Relaxed structures from a DFT study of an As vacancy near the interface of Al2O3 on As-terminated GaAs(001)

They can include metastable forms and reference structures, such as a clean host or a free molecule. Learned potentials proposed many of the starting structures, and made any amorphous part.

A periodic cell (Al56As55Ga48H4O78, charge -1), relaxed in HSE06:
241
Lattice="11.3358 0 0 0 11.3358 0 -0.0883 -0.3394 31.3893" pbc="T T T"
As 9.579 3.413 0.173
As 3.635 3.521 0.26
As 1.139 6.513 0.294
As 7.537 7.296 0.336
As 0.861 0.374 0.401
H 0.07 5.457 0.525
As 10.322 10.011 0.553
As 4.854 10.127 0.738
As 6.551 0.555 0.935
Ga 8.547 5.276 1.467
Ga 11.172 2.48 1.71
Ga 2.712 5.247 1.72
Ga 5.369 2.658 1.768
Ga 0.035 8.031 1.837
Ga 5.882 8.14 1.897
Ga 2.753 10.98 1.905
Ga 8.567 10.903 2.098
As 7.062 3.926 3.049
As 4.234 6.7 3.091
As 1.333 3.817 3.194
As 9.843 6.64 3.161
As 4.125 1.126 3.3
As 9.931 1.103 3.345
As 1.438 9.445 3.276
As 7.133 9.497 3.472
Ga 5.641 5.278 4.549
Ga 8.401 2.518 4.632
Ga 11.269 5.24 4.617
Ga 2.711 2.485 4.727
Ga 2.859 8.023 4.667
Ga -0.002 10.909 4.684
Ga 5.597 10.991 4.701
Ga 8.534 7.993 4.751
As 4.223 3.89 6.041
As 1.371 0.993 6.122
As 7.049 1.053 6.081
As 9.854 3.858 6.087
As 1.393 6.627 6.059
As 7.027 6.626 6.089
As 4.214 9.506 6.087
As 9.939 9.467 6.094
Ga 11.255 2.389 7.521
Ga 5.613 2.463 7.488
Ga 2.814 5.251 7.521
Ga 8.455 5.251 7.536
Ga 0.006 8.052 7.521
Ga 5.644 8.089 7.509
Ga 2.793 10.909 7.538
Ga 8.479 10.897 7.473
As 9.883 0.916 8.939
As 4.233 1.009 8.909
As 1.367 3.814 8.902
As 7.036 3.833 8.93
As 4.228 6.687 8.936
As 9.886 6.67 8.935
As 1.387 9.476 8.95
As 7.087 9.483 8.925
Ga 2.782 2.399 10.331
Ga 8.449 2.36 10.294
Ga 11.287 5.217 10.35
Ga 5.671 10.927 10.322
Ga 5.673 5.295 10.366
Ga 2.794 8.073 10.384
Ga 8.499 8.083 10.414
Ga 11.267 10.8 10.435
As 1.391 0.936 11.742
As 9.818 3.775 11.687
As 4.211 3.871 11.693
As 4.261 9.517 11.737
As 7.076 0.979 11.777
As 1.345 6.658 11.761
As 7.133 6.629 11.857
As 9.925 9.343 11.958
Ga 11.294 2.403 13.079
Ga 5.623 2.475 13.091
Ga 2.767 5.234 13.136
Ga 5.66 8.098 13.164
Ga 2.846 10.904 13.193
Ga 8.529 10.923 13.233
Ga 8.543 5.156 13.339
Ga 11.255 7.713 13.543
As 4.108 1.241 14.5
As 1.172 3.974 14.481
As 1.414 9.415 14.509
As 9.913 1.062 14.617
As 6.932 3.797 14.645
As 4.185 6.753 14.552
As 6.929 9.637 14.643
Ga 10.437 5.589 14.894
Ga 5.548 -0.073 15.943
Ga 0.087 10.935 15.885
Ga 2.613 2.607 16.013
Ga 5.406 5.219 15.97
Ga 8.535 2.556 16.069
Ga 2.747 8.059 16.088
Ga 8.152 8.598 16.461
H 1.016 5.477 16.84
As 10.123 4.149 17.009
As 10.361 9.116 17.097
As 3.657 10.221 17.186
As 1.799 0.602 17.414
As 7.102 1.056 17.541
As 3.785 4.24 17.516
As 6.904 6.742 17.511
As 2.116 6.077 17.693
H 6.096 2.165 17.849
Al 8.703 5.348 18.506
Al 10.121 9.824 19.354
Al 4.279 10.332 19.507
O 9.706 6.21 19.663
Al 6.391 7.467 19.738
O 8.271 4.326 20.023
O 8.519 10.223 19.964
O 5.359 0.361 20.065
O 10.967 8.355 20.079
O 5.111 8.812 20.056
Al 7.342 0.155 20.214
O 2.753 2.055 20.227
O 2.32 7.659 20.244
O 2.633 10.409 20.202
Al 1.515 0.634 20.34
O 0.112 10.694 20.334
O 5.52 3.313 20.412
Al 1.575 5.982 20.42
Al 1.259 9.16 20.411
O 8.287 1.642 20.549
Al 4.472 1.862 20.531
O 0.355 4.67 20.53
O 5.145 6.326 20.482
O 0.272 2.01 20.557
O 2.857 4.73 20.749
Al 7.292 3.121 20.767
Al 9.908 4.817 20.849
Al 3.986 7.64 20.751
O 7.745 7.836 20.794
Al 1.548 3.338 20.883
Al 9.607 7.48 20.918
Al 4.59 4.748 21.103
Al 10.012 1.703 21.26
Al 7.864 9.237 21.933
O 9.71 3.322 22.027
O 9.699 6.088 22.123
O 7.258 10.926 22.053
O 1.812 0.673 22.227
O 9.594 8.938 22.163
O 1.109 9.15 22.183
O 4.428 1.755 22.306
O 1.355 6.409 22.317
Al 10.94 10.138 22.348
O 10.171 0.419 22.446
O 3.8 7.764 22.48
O 7.038 2.99 22.554
O 1.489 3.485 22.814
O 4.843 4.56 22.831
Al 3.434 0.441 22.969
Al 2.069 7.912 22.951
O 4.199 10.306 22.963
O 6.683 8.562 23.212
Al 4.941 8.857 23.31
Al 5.465 2.692 23.391
Al 8.594 3.119 23.381
Al 1.383 1.843 23.489
Al 1.328 5.136 23.525
Al 7.521 0.271 23.688
Al 9.533 5.991 23.838
O 8.662 1.583 24.156
O 11.162 10.311 24.165
O 6.037 0.981 24.321
O 8.521 4.558 24.36
Al 10.053 0.422 24.456
O 2.764 1.185 24.451
O 0.002 1.76 24.506
O 11.13 5.46 24.516
O 2.732 5.645 24.517
O 8.765 7.428 24.456
O 8.637 10.454 24.527
Al 4.594 5.09 24.565
O 2.049 8.463 24.633
O 5.009 3.369 24.928
Al 6.736 7.704 24.855
O 6.304 5.97 25.032
O 4.932 8.278 24.973
Al 9.13 8.937 25.317
Al 0.778 9.512 25.345
Al 7.536 4.936 25.837
Al 3.455 9.044 25.793
O 4.255 10.633 25.919
Al 5.615 0.41 25.951
Al 2.866 0.567 26.128
Al 0.003 1.998 26.257
Al 10.852 5.106 26.294
Al 2.68 6.069 26.308
O 7.604 8.546 26.275
O 10.736 8.786 26.279
O 1.935 10.342 26.318
O 4.097 5.064 26.422
O 10.32 0.555 26.465
O 9.061 5.634 26.627
Al 4.745 3.432 26.703
O 10.663 3.481 26.694
O 4.457 1.552 26.796
O 1.687 1.838 26.807
O 6.972 0.095 26.904
O 1.083 5.662 26.942
O 3.133 7.702 26.941
O 6.569 3.896 26.962
Al 7.755 8.402 28
Al 11.133 8.741 28.089
Al 10.326 0.395 28.236
O 3.822 3.193 28.386
Al 8.884 5.614 28.406
Al 1.638 2.348 28.541
O 7.479 6.735 28.506
Al 6.933 0.16 28.616
O 9.437 8.648 28.617
O 0.205 10.41 28.635
Al 4.441 1.431 28.708
Al 6.806 3.593 28.732
O 1.025 7.643 28.677
Al 2.954 7.719 28.736
O 11.146 1.864 28.76
O 8.478 4.005 28.922
O 10.548 5.453 28.885
Al 1.031 5.75 28.88
O 5.132 -0.217 28.985
O 6.238 1.944 28.968
O 8.805 0.06 29.077
O 2.646 0.932 29.062
O 2.897 5.918 29.057
O 1.102 3.903 29.18
O 7.135 9.558 29.206
O 4.853 7.81 29.268
Al 10.573 3.587 29.377
O 5.661 4.89 29.396
O 2.938 9.447 29.355
Al 3.9 4.506 29.614
Al 1.755 10.774 29.558
Al 6.127 6.589 29.736
Al 4.75 9.564 29.724
Al 8.824 9.79 29.928
H 6.847 0.379 30.868

A periodic cell (Al56As55Ga48H4O78, charge -1), relaxed in HSE06:
241
Lattice="11.3358 0 0 0 11.3358 0 -0.0883 -0.3394 31.3893" pbc="T T T"
As 9.57 3.429 0.184
As 3.622 3.532 0.266
As 1.126 6.528 0.3
As 7.522 7.312 0.336
As 0.849 0.39 0.4
H 0.059 5.47 0.533
As 10.311 10.026 0.558
As 4.843 10.144 0.741
As 6.54 0.573 0.935
Ga 8.536 5.299 1.475
Ga 11.165 2.501 1.722
Ga 2.704 5.263 1.726
Ga 5.359 2.675 1.775
Ga 0.022 8.048 1.845
Ga 5.872 8.159 1.903
Ga 2.74 11 1.91
Ga 8.556 10.924 2.102
As 7.052 3.951 3.052
As 4.224 6.72 3.095
As 1.327 3.837 3.205
As 9.824 6.667 3.174
As 4.114 1.147 3.307
As 1.424 9.466 3.279
As 9.922 1.122 3.351
As 7.122 9.52 3.478
Ga 8.396 2.549 4.633
Ga 5.634 5.304 4.558
Ga 11.257 5.265 4.621
Ga 2.705 2.506 4.743
Ga 2.846 8.046 4.669
Ga -0.012 10.928 4.693
Ga 5.586 11.014 4.709
Ga 8.518 8.027 4.775
As 1.364 1.007 6.134
As 7.039 1.09 6.076
As 4.219 3.919 6.052
As 9.85 3.881 6.094
As 1.374 6.658 6.057
As 7.007 6.655 6.11
As 4.196 9.53 6.089
As 9.926 9.506 6.116
Ga 11.253 2.408 7.529
Ga 5.614 2.491 7.501
Ga 2.794 5.283 7.515
Ga 8.458 5.283 7.544
Ga -0.008 8.077 7.535
Ga 5.611 8.121 7.529
Ga 8.47 10.962 7.486
Ga 2.781 10.921 7.56
As 4.227 1.034 8.913
As 1.381 3.823 8.898
As 7.043 3.864 8.938
As 7.064 9.544 8.903
As 9.875 0.976 8.975
As 4.163 6.728 8.952
As 9.882 6.696 8.951
As 1.361 9.499 8.978
Ga -0.029 5.218 10.336
Ga 5.64 5.326 10.323
Ga 5.663 10.968 10.337
Ga 2.789 2.411 10.351
Ga 8.465 2.439 10.359
Ga 8.48 8.168 10.381
Ga 2.733 8.097 10.456
Ga 11.236 10.823 10.464
As 4.256 3.871 11.69
As 7.062 6.715 11.749
As 4.231 9.567 11.749
As 1.375 0.97 11.761
As 7.096 1.011 11.792
As 9.839 3.885 11.767
As 1.312 6.597 11.838
As 9.941 9.313 11.968
Ga 11.283 2.442 13.103
Ga 5.74 2.573 13.125
Ga 5.63 8.122 13.136
Ga 2.834 5.206 13.152
Ga 8.775 5.658 13.244
Ga 2.791 10.897 13.231
Ga 8.549 10.904 13.193
Ga 11.008 7.237 13.664
As 1.325 9.271 14.429
As 4.229 1.208 14.476
As 1.393 3.784 14.529
As 9.95 1.021 14.602
As 7.136 4.034 14.565
As 4.205 6.759 14.557
As 6.967 9.604 14.624
Ga 0.323 5.694 15.685
Ga 0.157 10.872 15.84
Ga 5.593 -0.138 15.929
Ga 8.474 2.468 15.929
Ga 5.436 5.208 15.949
Ga 2.821 2.491 16.051
Ga 2.7 8.019 16.081
Ga 8.189 8.589 16.444
As 9.935 4.198 16.924
As 10.386 9.104 17.095
As 3.69 10.173 17.165
As 1.859 0.548 17.396
As 7.092 1.085 17.508
As 3.796 4.269 17.512
As 6.903 6.757 17.52
As 1.995 6.028 17.567
H 6.056 2.18 17.763
H 10.902 3.452 17.82
Al 8.642 5.394 18.579
Al 10.122 9.822 19.341
Al 4.287 10.32 19.489
O 9.719 6.202 19.683
Al 6.391 7.473 19.753
O 8.524 10.238 19.928
O 8.27 4.321 20.039
O 5.38 0.35 20.054
O 10.959 8.355 20.083
O 5.111 8.803 20.06
Al 7.347 0.143 20.238
O 2.757 2.046 20.219
O 2.309 7.645 20.217
O 2.646 10.398 20.199
Al 1.523 0.622 20.323
O 0.121 10.688 20.318
O 5.52 3.304 20.406
Al 1.568 5.969 20.356
Al 1.261 9.152 20.397
Al 4.478 1.847 20.52
O 0.271 2.001 20.538
O 0.348 4.651 20.509
O 5.149 6.32 20.485
O 8.285 1.638 20.555
O 2.849 4.723 20.726
Al 3.973 7.626 20.73
Al 7.285 3.111 20.774
O 7.749 7.837 20.808
Al 1.553 3.329 20.879
Al 9.915 4.811 20.876
Al 9.614 7.485 20.933
Al 4.582 4.74 21.09
Al 10.017 1.695 21.259
O 9.714 3.313 22.032
Al 7.856 9.21 21.979
O 9.694 6.085 22.136
O 7.266 10.906 22.061
O 1.81 0.668 22.216
O 9.593 8.936 22.172
O 1.109 9.143 22.172
O 4.432 1.738 22.296
O 1.342 6.396 22.297
Al 10.946 10.133 22.343
O 10.174 0.411 22.44
O 3.786 7.754 22.463
O 7.035 2.984 22.557
O 1.484 3.477 22.804
O 4.83 4.546 22.82
Al 2.056 7.894 22.94
Al 3.431 0.429 22.961
O 4.199 10.297 22.968
O 6.668 8.546 23.226
Al 4.923 8.838 23.307
Al 5.456 2.684 23.387
Al 8.592 3.11 23.386
Al 1.382 1.835 23.483
Al 1.319 5.132 23.513
Al 7.518 0.263 23.698
Al 9.524 5.985 23.851
O 8.662 1.571 24.155
O 11.165 10.307 24.158
O 6.034 0.975 24.321
O 2.762 1.176 24.443
O 8.513 4.549 24.362
Al 10.055 0.412 24.457
O 0.002 1.751 24.5
O 11.125 5.456 24.515
O 2.723 5.639 24.508
O 8.754 7.423 24.46
O 8.634 10.441 24.528
Al 4.58 5.08 24.557
O 2.037 8.448 24.624
O 4.996 3.36 24.922
Al 6.715 7.694 24.87
O 6.293 5.958 25.031
O 4.912 8.261 24.972
Al 9.117 8.927 25.328
Al 0.771 9.499 25.339
Al 7.525 4.927 25.839
Al 3.441 9.039 25.791
O 4.25 10.626 25.918
Al 5.607 0.405 25.952
Al 2.861 0.56 26.122
Al 0.001 1.992 26.253
Al 10.846 5.101 26.295
Al 2.67 6.067 26.302
O 7.588 8.538 26.282
O 10.726 8.782 26.278
O 1.931 10.331 26.307
O 4.084 5.056 26.415
O 10.318 0.549 26.461
O 9.051 5.628 26.626
Al 4.732 3.426 26.7
O 10.655 3.474 26.674
O 4.448 1.547 26.793
O 1.685 1.831 26.802
O 6.967 0.093 26.902
O 1.075 5.659 26.94
O 3.121 7.699 26.939
O 6.554 3.889 26.96
Al 7.746 8.399 28.009
Al 11.125 8.742 28.09
Al 10.32 0.398 28.235
O 3.8 3.188 28.384
Al 8.874 5.606 28.407
Al 1.643 2.352 28.537
O 7.47 6.731 28.51
Al 6.924 0.155 28.615
O 9.429 8.65 28.619
O 0.198 10.411 28.632
Al 4.431 1.426 28.707
Al 6.791 3.591 28.733
O 1.014 7.641 28.675
Al 2.944 7.719 28.735
O 11.143 1.868 28.754
O 8.46 4.003 28.924
O 10.541 5.444 28.88
Al 1.023 5.751 28.88
O 5.123 -0.222 28.979
O 6.223 1.942 28.967
O 8.799 0.063 29.074
O 2.639 0.929 29.063
O 2.887 5.918 29.057
O 1.1 3.903 29.182
O 7.13 9.563 29.208
O 4.843 7.811 29.268
Al 10.577 3.583 29.393
O 5.646 4.889 29.392
O 2.925 9.446 29.357
Al 3.884 4.504 29.615
Al 1.744 10.776 29.564
Al 6.115 6.587 29.739
Al 4.736 9.565 29.729
Al 8.818 9.795 29.931
H 6.834 0.398 30.867

A periodic cell (Al56As55Ga48H4O78, charge -2, net moment 1 μB), relaxed in HSE06:
241
Lattice="11.3358 0 0 0 11.3358 0 -0.0883 -0.3394 31.3893" pbc="T T T"
As 9.567 3.47 0.201
As 3.622 3.572 0.27
As 1.136 6.57 0.288
As 7.53 7.36 0.33
As 0.847 0.423 0.39
H 0.066 5.517 0.528
As 10.309 10.061 0.559
As 4.84 10.18 0.741
As 6.539 0.61 0.927
Ga 8.542 5.351 1.481
Ga 11.167 2.549 1.732
Ga 2.711 5.313 1.72
Ga 5.363 2.719 1.767
Ga 0.03 8.102 1.83
Ga 5.878 8.207 1.902
Ga 2.737 11.048 1.906
Ga 8.557 10.971 2.096
As 7.046 4.004 3.048
As 4.225 6.775 3.092
As 1.327 3.897 3.202
As 9.832 6.731 3.16
As 4.111 1.2 3.296
As 9.917 1.171 3.35
As 1.422 9.52 3.279
As 7.124 9.573 3.475
Ga 8.391 2.604 4.633
Ga 11.255 5.336 4.612
Ga 5.63 5.359 4.56
Ga 2.708 2.567 4.735
Ga 2.849 8.109 4.667
Ga -0.012 10.99 4.698
Ga 5.586 11.075 4.699
Ga 8.529 8.086 4.767
As 1.357 1.09 6.128
As 7.026 1.152 6.075
As 4.207 3.981 6.053
As 9.834 3.968 6.073
As 1.371 6.724 6.05
As 7.015 6.718 6.091
As 4.196 9.601 6.078
As 9.919 9.573 6.116
Ga 11.249 2.525 7.508
Ga 5.605 2.559 7.509
Ga 2.781 5.353 7.521
Ga -0.008 8.15 7.531
Ga 5.627 8.193 7.504
Ga 2.785 11.007 7.546
Ga 8.457 11.025 7.494
Ga 8.434 5.343 7.552
As 4.211 1.117 8.921
As 9.847 1.115 8.921
As 1.351 3.927 8.924
As 4.193 6.792 8.91
As 9.879 6.756 8.938
As 1.375 9.578 8.947
As 7.052 9.6 8.913
As 7.013 3.939 8.956
Ga 5.65 11.045 10.348
Ga 11.257 11.001 10.339
Ga 2.776 2.519 10.366
Ga 8.446 2.53 10.384
Ga 11.269 5.324 10.399
Ga 5.604 5.399 10.363
Ga 2.794 8.175 10.394
Ga 8.455 8.168 10.379
As 1.353 1.07 11.738
As 4.235 9.628 11.745
As 7.058 1.104 11.796
As 4.186 3.979 11.761
As 9.791 3.972 11.829
As 1.357 6.757 11.787
As 7.028 6.761 11.797
As 9.835 9.624 11.766
Ga 11.216 2.459 13.131
Ga 5.658 2.595 13.162
Ga 11.212 8.172 13.194
Ga 5.707 8.296 13.205
Ga 2.841 11.05 13.18
Ga 2.757 5.342 13.257
Ga 8.38 10.947 13.289
Ga 8.394 5.421 13.412
As 4.238 1.212 14.53
As 1.412 9.55 14.465
As 9.895 1.037 14.625
As 1.296 3.807 14.561
As 4.304 6.79 14.572
Ga 10.07 6.664 14.703
As 6.984 3.875 14.757
As 7.165 9.442 14.786
Ga 5.657 11.053 15.839
Ga 2.793 8.144 15.935
Ga 0.064 10.919 15.98
Ga 8.514 2.429 16.134
Ga 2.782 2.502 16.053
Ga 11.151 5.038 16.15
Ga 5.531 5.338 16.18
As 9.935 9.246 16.937
As 1.941 5.979 17.115
As 3.673 10.185 17.139
As 1.838 0.578 17.436
As 7.127 6.753 17.445
As 7.025 0.932 17.539
As 3.721 4.295 17.508
As 10.071 3.472 17.674
H 6.006 2.035 17.823
Al 8.617 5.214 18.573
H 1.487 6.223 18.557
Al 10.089 9.789 19.272
Al 4.271 10.229 19.46
O 9.734 6.096 19.637
Al 6.419 7.308 19.646
O 10.944 8.3 19.952
O 5.095 8.708 19.991
O 8.505 10.163 20.011
Al 7.316 0.116 20.148
O 5.314 0.267 20.065
O 2.747 1.986 20.246
O 8.151 4.373 20.203
O 2.282 7.508 20.233
O 2.618 10.29 20.169
Al 1.51 0.552 20.318
O 0.092 10.625 20.338
O 5.484 3.221 20.421
Al 1.229 9.067 20.356
O 8.258 1.602 20.537
Al 4.456 1.765 20.547
O 5.137 6.233 20.478
O 0.287 1.937 20.597
O 0.367 4.619 20.596
Al 1.564 5.909 20.691
Al 3.984 7.547 20.693
O 7.748 7.755 20.738
Al 7.248 3.06 20.801
O 2.846 4.667 20.79
Al 9.887 4.742 20.85
Al 9.594 7.407 20.845
Al 1.546 3.258 20.893
Al 4.592 4.672 21.108
Al 9.994 1.648 21.23
Al 7.883 9.216 21.797
O 9.715 3.251 22.032
O 7.226 10.886 22.03
O 9.742 6.047 22.108
O 9.603 8.872 22.103
O 1.084 9.055 22.133
O 1.813 0.583 22.23
O 4.42 1.673 22.325
Al 10.931 10.083 22.287
O 10.148 0.361 22.426
O 1.365 6.363 22.436
O 3.798 7.712 22.431
O 7.018 2.908 22.583
O 1.499 3.424 22.849
O 4.834 4.487 22.841
Al 3.426 0.368 22.988
Al 2.094 7.905 22.954
O 4.154 10.219 23.024
O 6.706 8.509 23.156
Al 4.968 8.785 23.258
Al 5.45 2.618 23.41
Al 8.588 3.057 23.376
Al 1.375 1.768 23.477
Al 1.341 5.053 23.607
Al 7.505 0.209 23.663
Al 9.55 5.939 23.814
O 11.158 10.245 24.126
O 8.649 1.522 24.153
O 6.024 0.912 24.329
O 8.535 4.505 24.347
Al 10.041 0.359 24.4
O 8.777 7.371 24.442
O 2.752 1.129 24.461
O -0.009 1.688 24.491
O 11.131 5.401 24.539
O 8.636 10.404 24.508
Al 4.615 5.038 24.572
O 2.755 5.571 24.563
O 2.066 8.444 24.627
Al 6.769 7.655 24.801
O 5.017 3.316 24.945
O 4.953 8.219 24.933
O 6.321 5.921 25.009
Al 9.142 8.892 25.286
Al 0.78 9.486 25.33
Al 7.551 4.892 25.819
Al 3.486 8.987 25.759
Al 5.608 0.355 25.96
O 4.248 10.579 25.951
Al 2.853 0.523 26.142
Al -0.014 1.943 26.234
O 7.614 8.504 26.246
Al 10.852 5.061 26.311
Al 2.713 6.015 26.345
O 10.74 8.751 26.265
O 1.908 10.32 26.322
O 4.146 5.033 26.448
O 10.311 0.509 26.479
O 9.063 5.594 26.622
Al 4.771 3.393 26.715
O 10.666 3.431 26.692
O 4.449 1.508 26.801
O 1.663 1.798 26.82
O 6.967 0.05 26.913
O 1.096 5.614 26.945
O 3.152 7.67 26.933
O 6.595 3.861 26.962
Al 7.758 8.391 27.972
Al 11.135 8.728 28.073
Al 10.308 0.368 28.246
O 3.878 3.178 28.392
Al 8.879 5.601 28.395
O 7.483 6.727 28.5
Al 6.929 0.134 28.622
Al 1.576 2.306 28.553
O 9.437 8.635 28.608
O 0.199 10.391 28.646
Al 4.439 1.415 28.707
Al 6.816 3.573 28.735
O 1.027 7.624 28.654
Al 2.949 7.707 28.726
O 11.109 1.84 28.799
O 8.49 3.989 28.927
O 10.547 5.442 28.865
Al 1.032 5.727 28.869
O 5.126 -0.23 28.996
O 6.249 1.921 28.967
O 2.899 5.896 29.033
O 8.791 0.034 29.092
O 2.635 0.927 29.074
O 1.086 3.879 29.182
O 7.126 9.531 29.191
O 4.84 7.798 29.278
Al 10.546 3.578 29.388
O 5.686 4.886 29.405
O 2.926 9.432 29.36
Al 3.921 4.5 29.604
Al 1.746 10.762 29.567
Al 6.134 6.593 29.734
Al 4.737 9.553 29.732
Al 8.809 9.754 29.932
H 6.832 0.428 30.86

A periodic cell (Al56As55Ga48H4O78, charge -3), relaxed in HSE06:
241
Lattice="11.3358 0 0 0 11.3358 0 -0.0883 -0.3394 31.3893" pbc="T T T"
As 9.572 3.49 0.222
As 3.625 3.589 0.276
As 1.147 6.593 0.291
As 7.533 7.383 0.322
As 0.853 0.438 0.389
H 0.078 5.541 0.537
As 10.313 10.075 0.562
As 4.844 10.197 0.737
As 6.546 0.627 0.922
Ga 8.553 5.382 1.494
Ga 11.18 2.573 1.748
Ga 2.723 5.338 1.725
Ga 5.372 2.74 1.769
Ga 0.041 8.125 1.837
Ga 5.887 8.232 1.906
Ga 2.745 11.072 1.908
Ga 8.566 10.995 2.098
As 7.055 4.03 3.051
As 4.237 6.801 3.097
As 1.342 3.925 3.211
As 9.843 6.761 3.172
As 4.122 1.223 3.3
As 1.434 9.545 3.283
As 9.928 1.193 3.356
As 7.135 9.599 3.478
Ga 8.406 2.637 4.641
Ga 5.644 5.389 4.571
Ga 11.27 5.365 4.626
Ga 2.726 2.596 4.748
Ga 2.863 8.139 4.677
Ga 0.004 11.018 4.71
Ga 5.601 11.104 4.71
Ga 8.542 8.121 4.782
As 1.371 1.121 6.137
As 7.041 1.187 6.082
As 4.224 4.015 6.064
As 9.848 3.998 6.083
As 7.029 6.748 6.101
As 1.385 6.758 6.059
As 4.21 9.632 6.086
As 9.934 9.609 6.13
Ga 5.627 2.598 7.528
Ga 11.267 2.559 7.528
Ga 2.801 5.393 7.538
Ga 0.003 8.18 7.549
Ga 5.643 8.227 7.52
Ga 8.482 11.075 7.513
Ga 8.452 5.377 7.57
Ga 2.802 11.04 7.561
As 4.228 1.156 8.928
As 1.366 3.972 8.931
As 4.212 6.828 8.93
As 7.08 9.637 8.91
As 9.861 1.17 8.952
As 7.035 3.978 8.977
As 9.893 6.787 8.957
As 1.387 9.613 8.956
Ga 5.688 11.088 10.346
Ga 2.796 2.57 10.376
Ga 8.48 2.607 10.447
Ga 5.635 5.444 10.395
Ga 11.281 5.351 10.433
Ga 2.803 8.212 10.415
Ga 8.463 8.204 10.401
Ga 11.271 11.035 10.358
As 1.365 1.126 11.733
As 4.269 9.673 11.722
As 7.086 1.142 11.809
As 4.21 4.018 11.776
As 1.369 6.788 11.807
As 7.056 6.801 11.834
As 9.857 9.647 11.78
As 9.802 4.066 11.914
Ga 2.902 11.125 13.138
Ga 11.219 2.488 13.158
Ga 5.704 2.651 13.182
Ga 11.236 8.199 13.234
Ga 5.701 8.332 13.214
Ga 2.772 5.372 13.282
Ga 8.391 10.961 13.306
Ga 8.486 5.632 13.591
As 1.487 9.63 14.382
As 4.277 1.263 14.534
As 9.906 1.038 14.646
As 1.32 3.821 14.576
As 4.286 6.838 14.599
As 7.031 3.94 14.769
As 7.171 9.444 14.789
Ga 10.114 6.985 15.034
Ga 5.662 11.056 15.827
Ga 0.095 10.884 15.95
Ga 2.718 8.195 15.961
Ga 8.526 2.449 16.139
Ga 2.801 2.518 16.077
Ga 11.17 5.074 16.131
Ga 5.53 5.365 16.177
As 10.634 8.927 17.035
As 1.96 5.99 17.14
As 3.679 10.206 17.121
As 1.845 0.589 17.423
As 7.139 6.766 17.442
As 7.032 0.934 17.531
As 3.75 4.307 17.525
As 10.095 3.488 17.662
H 6.01 2.026 17.84
Al 8.61 5.202 18.556
H 1.459 6.191 18.582
Al 10.102 9.668 19.216
Al 4.267 10.207 19.437
Al 6.411 7.285 19.637
O 9.7 6.075 19.65
O 5.314 0.237 20.047
O 5.088 8.686 19.984
O 8.522 10.111 19.958
Al 7.336 0.072 20.087
O 10.919 8.236 20.087
O 2.741 1.968 20.237
O 8.136 4.329 20.18
O 2.284 7.492 20.228
O 2.622 10.274 20.157
Al 1.502 0.52 20.274
Al 1.22 9.04 20.305
O 0.082 10.583 20.304
O 5.47 3.188 20.409
O 8.256 1.561 20.519
Al 4.448 1.728 20.525
O 5.129 6.206 20.471
O 0.281 1.907 20.576
O 0.348 4.592 20.589
Al 1.536 5.897 20.651
Al 3.98 7.523 20.683
Al 7.235 3.016 20.773
O 2.823 4.65 20.779
Al 9.869 4.703 20.83
O 7.719 7.721 20.761
Al 1.533 3.234 20.871
Al 9.559 7.361 20.887
Al 4.572 4.642 21.078
Al 9.989 1.609 21.198
Al 7.859 9.183 21.804
O 9.708 3.208 22.013
O 7.221 10.853 22
O 9.707 5.988 22.116
O 1.102 9.057 22.11
O 1.805 0.561 22.211
O 9.559 8.837 22.152
Al 10.916 10.028 22.233
O 4.417 1.632 22.309
O 10.145 0.318 22.396
O 1.347 6.346 22.412
O 3.796 7.684 22.425
O 7.006 2.877 22.56
O 1.483 3.4 22.837
O 4.815 4.451 22.82
Al 2.083 7.888 22.922
Al 3.408 0.339 22.97
O 4.124 10.186 23.076
O 6.69 8.492 23.169
Al 8.576 3.026 23.348
Al 4.952 8.753 23.263
Al 5.435 2.598 23.384
Al 1.366 1.742 23.453
Al 7.485 0.181 23.634
Al 1.33 5.034 23.576
Al 9.534 5.901 23.818
O 8.641 1.488 24.118
O 11.125 10.189 24.102
Al 10.028 0.317 24.33
O 6.015 0.884 24.318
O 8.525 4.461 24.343
O 2.743 1.112 24.448
O 8.762 7.332 24.449
O -0.018 1.632 24.469
Al 4.603 5.011 24.549
O 11.124 5.375 24.528
O 2.744 5.541 24.542
O 8.613 10.384 24.493
O 2.05 8.399 24.611
Al 6.759 7.632 24.804
O 5.024 3.295 24.93
O 4.939 8.187 24.94
O 6.314 5.894 24.998
Al 9.141 8.873 25.256
Al 0.765 9.448 25.302
Al 3.468 8.97 25.743
Al 7.542 4.862 25.806
Al 5.601 0.334 25.951
O 4.241 10.557 25.968
Al 2.843 0.498 26.124
Al -0.028 1.897 26.207
O 7.613 8.49 26.238
Al 10.852 5.027 26.293
Al 2.703 6.001 26.318
O 10.732 8.726 26.258
O 1.898 10.29 26.286
O 4.133 5.013 26.428
O 10.3 0.482 26.497
O 9.06 5.554 26.613
Al 4.767 3.377 26.7
O 10.68 3.396 26.666
O 4.441 1.495 26.789
O 1.646 1.759 26.817
O 6.958 0.04 26.912
O 1.09 5.594 26.933
O 3.139 7.652 26.923
O 6.587 3.844 26.96
Al 7.763 8.382 27.962
Al 11.132 8.721 28.061
Al 10.3 0.356 28.256
O 3.893 3.171 28.385
Al 8.877 5.577 28.384
Al 1.549 2.282 28.544
O 7.489 6.716 28.494
Al 6.923 0.12 28.619
O 1.019 7.609 28.643
O 9.437 8.629 28.608
O 0.202 10.38 28.648
Al 4.434 1.404 28.693
Al 6.806 3.56 28.733
Al 2.941 7.694 28.715
O 11.094 1.829 28.824
Al 1.028 5.711 28.849
O 8.48 3.973 28.932
O 10.544 5.421 28.865
O 5.119 -0.241 28.993
O 6.246 1.908 28.966
O 2.892 5.884 29.028
O 8.781 0.019 29.103
O 2.63 0.921 29.073
O 1.086 3.864 29.176
O 7.119 9.515 29.183
O 4.835 7.787 29.274
Al 10.547 3.568 29.412
O 5.687 4.883 29.403
O 2.921 9.419 29.356
Al 3.92 4.493 29.596
Al 1.745 10.754 29.57
Al 6.138 6.59 29.727
Al 4.732 9.542 29.727
Al 8.798 9.735 29.939
H 6.837 0.446 30.855
